First-principles data

[vdW-DF-cx] monoclinic Hf₅Zr₂N₇ (space group C2/m, no. 12): average volume per atom = 11.6 Å^3/atom
[LDA] PbSiAs2 (space group R3m) (remark: without LO-TO splitting): highest optical phonon frequency at Γ = 444 cm^-1
[PBE] CdZn3S4 (space group P3m1): hole conductivity effective mass (directional harmonic mean) = 0.483 m₀
[rSCAN] monoclinic Sn₂GeSiO₈ (space group C2, no. 5): calculated minimum direct band gap = 3.229 eV